DFT results

BiO2 (C2/c), +2% biaxial strain in the (001) plane by HSE → theoretical smallest direct gap 2.130 eV [experiment: unstrained BiO2 (monoclinic, C2/c): optical gap = 2.0 eV (powder, UV-Vis diffuse reflectance)]